Calculated properties

## La2Cu2CSi2 (C2/m, monoclinic)
r2SCAN meta-GGA results
DOS within ~0.2 eV of E_F: 0.494 states/eV per atom